DFT results

H-transfer step from adsorbed C2H4 to the Ru(10-15) surface, C2H4* → CH2CH* + H* / harmonic transition-state theory on optB88-vdW//rev-vdW-DF2 (remark: the same calculation in rev-vdW-DF2 missed its lab check on barriers) / base-10 logarithm of the forward reaction rate constant in s⁻¹ at 200 °C: 8.5 / base-10 logarithm of the forward reaction rate constant in s⁻¹ at 300 °C: 9.3 / base-10 logarithm of the forward reaction rate constant in s⁻¹ at 400 °C: 9.9 / log10 of the reverse reaction rate per site in s⁻¹ at unit coverages and 300 °C: 8.9 / log10 of the reaction probability per incident gas molecule at 300 °C: 0.0